Calculated properties

Crystal; Symmetry; System; Functional; Elastic-constant Debye temperature T_D [K]
Ti2MgZnGa2; P-6m2; m/n superlattice, m = 1, n = 1; DFT-HSE06; 468.5
Pd3CuAgSb; Pmma; m/n superlattice, m = 2, n = 2; DFT-PBEsol; 274.7
Hf3Zr3Ge2N; P31m; m/n superlattice, m = 1, n = 1; PET-MAD-S 1.6 (machine-learned potential); 285.4
Zr2PdAuGa2; P-6m2; 1 + 1 superlattice; PET-OMAD-S (machine-learned potential); 283.0
Ti2TaNbC3; Cm; 1 + 1 superlattice; PET-OMAD-S (machine-learned potential); 587.0
V6PdPt; P-4m2; m/n superlattice, m = 2, n = 2; DFT-PBEsol; 448.2
Nb6TeS; Pm-3; 1 + 1 superlattice; PET-OMAD-S (machine-learned potential); 368.8
MoWCr2Ni2; Imm2; m/n superlattice, m = 1, n = 1; PET-OMat-S (machine-learned potential); 433.2
Ba2HFI2; P-4m2; m/n superlattice, m = 1, n = 1; PET-MAD-S 1.6 (machine-learned potential); 186.5
MoW; P4/nmm; 2 + 2 superlattice; DFT-PBEsol; 407.7
InBiV2O8; I-4; m/n superlattice, m = 1, n = 1; SevenNet-0+D3(BJ) (machine-learned potential); 352.9
AuAlSn; P42/mmc; 1 + 1 superlattice; WC; 168.6
AgInSeS; R3m; m/n superlattice, m = 1, n = 1; WC; 237.3
ordered Mg0.5Zn0.5S; P3m1; m/n superlattice, m = 1, n = 1; BLYP+U; 352.9
BaSrGaNbO6; F-43m; m/n superlattice, m = 1, n = 1; SevenNet-0 (machine-learned potential); 493.5
ordered In2Te0.5S0.5; Cm; m/n superlattice, m = 1, n = 1; PET-MAD-S 1.6 (machine-learned potential); 174.9